{"formula": "Pd₈SbV₂", "sg": "C2/m, no. 12", "xc": "DFT-r2SCAN", "plasma frequency [eV]": 2.10, "√⟨v_F²⟩ [×10⁵ m/s]": 2.04, "ρλ [×10⁻¹⁶ Ω m²]": 24.9, "smallest principal plasma frequency [eV]": 1.98, "maximum Drude plasma frequency [eV]": 2.22, "ρλ along the most favorable axis [×10⁻¹⁶ Ω m²]": 22.7}